According to r2SCAN, Ti6VO12 (#148) has a bulk modulus K of 197 GPa.

According to r2SCAN, the (010) surface of Er3SbTe2 (Immm) (slab: large) has a DFT-r2SCAN OH adsorption energy of -1.77 eV.

According to r2SCAN, a B interstitial defect in Hf7As4 (#12) has a binding energy for single-B insertion of -0.11 eV, a volume change on inserting one B atom of 7.6 Å³ and a change in total magnetic moment of the cell on adding one B atom of -0.80 Bohr magnetons.

According to r2SCAN+rVV10, Lu3As2Se (#164) has a mean atomic volume of 22.4 A^3/atom.

At the r2SCAN+rVV10 level, CeNi (#63) shows a density of 8.28 g cm⁻³, a cohesive energy Ec of 4.86 eV atom⁻¹ and a density of states at the Fermi level of 1.746 per eV per atom.

At the HSE06 without dispersion (on r2SCAN+U+rVV10's structures) level, Si2Te (#2) (scheme: MBD, parts: layers) shows an exfoliation energy (HSE06, no vdW correction) of 2.8 meV Å⁻².

According to r2SCAN, ScIr3B2(20-21) (#191) (remark: perhaps lowered by a distortion) has a surface energy σ of 1.96 J/m2.

At the derived from a search for surface states (r2SCAN) level, InNbO4 (P2/c) shows a semilocal Eg(surface)/Eg(bulk) of 98 %.

At the r2SCAN level, AlB2-type CrB2 (spin-paired calculation) shows a density of 5.51 g cm⁻³, a cohesive energy Ec of 5.51 eV atom⁻¹ and a density of states at the Fermi level of 0.766 per eV per atom. When CrB2 (AlB2 type, P6/mmm) is measured, the density is 5.16 g/cm³ (X-ray).

At the r2SCAN+rVV10 level, K2Mg3SiP4 (#21) shows a calculated bandgap energy of 1.55 eV.

According to HSEsol, Ba15CrSn8Te24 (#1) has a calculated bandgap energy of 1.92 eV.

At the r2SCAN level, the (131) surface of Fe3Al2Si4 (Cmcm) (no spin) shows a surface energy σ of 2.14 J/m2.